Simulation summary

HSE06-D3(BJ) on r²SCAN+rVV10 geometries run on parallel bilayer of Bi2Se3 in AbCaB AbCaB stacking, stacking notation starts at the bottom, capitals mark anions (remark: not checked against measurements; sensitive to the layer spacing, which this method didn't relax) finished: energy relative to AbCaB CaBcA stacking = 50.22 meV per unit cell
optB86b-vdW run on a parallel bilayer of Bi2Te3 in AbCaB AbCaB stacking, sites lettered from the bottom, anions in capitals (remark: not checked against measurements; sensitive to the choice of valence shells) finished: energy relative to AbCaB CaBcA stacking = 47.58 meV per unit cell, vdW gap d_vdW (atomic plane to atomic plane) = 3.071 Å
r²SCAN+rVV10 run on a parallel bilayer of Bi2SeTe2 with its upper layer shifted 7/12 of the cell's long diagonal from AbCaB BcAbC stacking, sites lettered from the bottom, anions in capitals, AbCaB CaBcA is at 1/3 (remark: not checked against measurements) finished: energy relative to AbCaB CaBcA stacking = 26.50 meV per unit cell, vdW gap d_vdW (atomic plane to atomic plane) = 3.328 Å